{"compound": "L12 MnNi3", "space_group": "Pm-3m", "system": "Cd substituting for Mn, 1 in 8", "method": "GAM", "density of states within about 0.4 eV of the Fermi level [states/eV per atom]": 1.035, "spin polarisation near the Fermi level [%]": -46.24, "net spin moment of the cell [μB]": 38.18, "largest spin moment on one atom [μB]": 3.602}
{"compound": "Cs4AuBr3", "space_group": "Cmmm", "system": "neutral Au-on-Br antisite (site 2 of 2), 32-atom cell", "method": "hybrid DFT (HSE06)", "mean outward shift of the defect site's first shell of neighbours [Å]": 0.030, "largest shift of a host atom [Å]": 0.031}
{"compound": "tetragonal Au2GaY3 (110)", "space_group": "P4/mmm", "system": "d_slab = 10.0 Å", "method": "HISS", "calculated band gap [eV]": 0.00}
{"compound": "tetragonal Pt6WZn", "space_group": "P4/mmm", "system": "neutral tungsten-site vacancy (V_{W}), 32-atom supercell", "method": "hybrid DFT (HSE06)", "density of states within about 0.4 eV of the Fermi level [states/eV per atom]": 0.454}
{"compound": "tetragonal FeGa2Ni", "space_group": "P4/mmm", "system": "zinc replacing iron (Zn_{Fe}), 1 out of 8", "method": "DFT (r2SCAN)", "lattice constant a [Å]": 4.180, "lattice constant c [Å]": 2.841, "mean distance from the doped site to its 8 nearest neighbours [Å]": 2.580, "change in volume per atom [%]": 5.904}
{"compound": "GaSiO3", "space_group": "P-31m", "system": "(10-11) surface, 10.1 Å film", "method": "DFT (r2SCAN)", "electron affinity [eV]": 3.45}
{"compound": "Cs2BaI4", "space_group": "C2/m", "method": "DFT (r2SCAN)", "lattice constant a [Å]": 15.37, "lattice constant b [Å]": 5.151, "lattice constant c [Å]": 10.52, "density [g/cm³]": 4.047, "mean distance to the nearest neighbour [Å]": 3.578, "β of the conventional cell [°]": 116.2, "observed": "Cs2BaI4 (phase not stated): density 4.5 g/cm³ (Eu-doped)"}
{"compound": "Ag5Ba3", "system": "thin (110)-oriented layer, thickness of about 9 Å, with substitution of the outermost Ba by Ca", "method": "DFT-PBEsol", "work function [eV]": 3.03}
{"compound": "tetragonal In5N2P2Sb (100)", "space_group": "I-4m2", "system": "d_slab = 5.9 Å", "method": "DFT (LDA)", "density of states within about 0.2 eV of the Fermi level [states/eV per atom]": 0.139}
{"compound": "tetragonal AuCa2Ga (110)", "space_group": "P4/mmm", "system": "d_slab = 10.1 Å", "method": "DFT-PBEsol", "mean distance to the nearest neighbour [Å]": 2.990, "distance between the film's outermost nuclei [Å]": 7.899, "shortest distance between two atoms [Å]": 2.926}
{"compound": "monoclinic ordered GeS0.375Se0.5Te0.125", "space_group": "Cm", "system": "phosphorus replacing selenium (P_{Se}) (site 2 of 4), 1 out of 12", "method": "rev-vdW-DF2", "calculated widest gap near the Fermi level [eV]": 0.380, "calculated gap between filled and empty levels [eV]": 0.000}
{"compound": "monoclinic GaCl (gallium monochloride)", "space_group": "C2/m", "method": "r2SCAN+D3(BJ)", "hole mass (harmonic mean over directions) [m_e]": 0.161}
{"compound": "tetragonal BaCuN", "space_group": "P42/mmc", "system": "neutral copper-site vacancy (V_{Cu}), 24-atom supercell, referenced to the pure elements", "method": "hybrid DFT (HSE06)", "remark": "doubtful: it includes the strain energy of another functional's geometry", "defect formation energy [eV]": 1.75}
{"compound": "triclinic GeKS5Ta", "space_group": "P-1", "system": "hafnium replacing tantalum (Hf_{Ta}), 1 out of 6", "method": "DFT (r2SCAN)", "lattice constant a [Å]": 7.023, "lattice constant b [Å]": 6.977, "lattice constant c [Å]": 9.044, "mean distance from the doped site to its 6 nearest neighbours [Å]": 2.548, "change in volume per atom [%]": -0.625}
{"compound": "Lu2TiO5", "space_group": "Cmcm", "system": "(001) surface, 5.1 Å film", "method": "HSE03", "remark": "doubtful: it includes the strain energy of another functional's geometry", "surface energy [J/m²]": 1.50}
{"compound": "AgCu5", "space_group": "Amm2", "system": "(110) surface, 6.7 Å film", "method": "hybrid DFT (HSE06)", "work function [eV]": 4.13}